Simulation summary

GGA-PBEsol run on ordered SrSe0.25Te0.75 in Cmmm, no. 65 finished: harmonic average of the effective mass of holes over crystal directions = 0.363 m₀, shear modulus (VRH average) = 23.28 GPa, Young's modulus (Voigt–Reuss–Hill average) = 57.90 GPa, ν_VRH = 0.243, speed of sound (longitudinal, polycrystalline) = 3.752 km/s
PBEsol+D3(BJ) run on RbLi2As in R-3m finished: wavenumber of the lowest-lying optical phonon at the Brillouin zone centre (negative if imaginary) = 55.59 cm⁻¹
GGA-PBEsol run on CuSbSn in P4/nmm, no. 129 finished: directionally averaged bare plasma frequency = 6.039 eV, intraband plasma frequency ω_p (E ∥ ab) = 6.232 eV, ħω_p,c = 5.635 eV, (ρλ)_avg over directions = 13.42 10⁻¹⁶ Ω m², (ρλ)_ab = 12.83 10⁻¹⁶ Ω m², c-axis resistivity scaling figure of merit (ρ_0λ) = 14.78 10⁻¹⁶ Ω m²
MACE-MPA-0 (machine-learned potential) run on Ti4Ta4CrMo in P-1, no. 2 finished: E_f = -0.01 eV atom⁻¹
PET-MAD-S 1.6 (machine-learned potential) run on Hg2GeSiAs4 in I-42m, no. 121, at the lattice parameters of Cd2GeSiAs4 (remark: without LO-TO splitting) finished: highest Γ-point phonon frequency = 372 cm⁻¹
r²SCAN run on CsSrSb in P4/nmm finished: wavenumber of the lowest-lying optical phonon at the Brillouin zone centre (negative if imaginary) = 32.73 cm⁻¹, directionally averaged lattice thermal conductivity κ_L at room temperature = 0.918 W/(m K), phonon thermal conductivity perpendicular to the c-axis at room temperature = 1.090 W/(m K), lattice contribution to the c-axis thermal conductivity at room temperature = 0.574 W/(m K), direction-averaged lattice contribution to the thermal conductivity at room temperature with every element isotopically pure = 0.920 W/(m K)
GGA-PBEsol run on Ta3MoN2 in P3m1, no. 156 finished: atomic volume = 12.9 Å^3/atom
DFT-LDA run on ZrZnIn2 in P4/mmm finished: mean density of states in a window of roughly ±0.4 eV centred on E_F = 0.310 states/eV per atom
DFT-LDA run on LaCoH6 in R-3m, no. 166 (remark: without LO-TO splitting) finished: highest Γ-point phonon frequency = 1951 cm⁻¹
TM run on cubic Laves phase ZrCo2, uniaxial [001] strain of +1.6%, laterally clamped finished: mean density of states in a window of roughly ±0.2 eV centred on E_F = 1.290 states/eV per atom, ΔE vs. the undeformed cell = 3.282 meV atom⁻¹, stress along the uniaxial loading direction (positive for tension) = 4.847 GPa
GGA-PBEsol run on BaFeTeO6 in P312 (remark: doubtful) finished: E_f = -1.71 eV atom⁻¹
GGA-PBEsol run on TlGaCl2F4 in C2/m, no. 12 (remark: doubtful) finished: mean clamped-ion dielectric constant = 3.481, isotropically averaged refractive index n(λ → ∞) = 1.866
r2SCAN50 run on ordered InSe0.25S0.75 in Cm, no. 8, (100)-plane biaxial strain: -1% finished: computed lowest direct bandgap = 3.918 eV
HSE run on Co2AlSi in Immm finished: total magnetic moment per atom = 0.36 μB per atom
LC-ωPBE run on K2NaLiSe2 in P-4m2, on the lattice of K2NaLiS2 finished: computed lowest direct bandgap = 8.799 eV
HSE run on cubic MnZrF6 in Fm-3m, -0.5% biaxial strain in the (001) plane finished: highest spin magnetic moment among all atomic sites = 4.474 Bohr magnetons, ΔE vs. the undeformed cell = 0.515 meV atom⁻¹, average in-plane normal stress (+ tensile, − compressive) = -0.952 GPa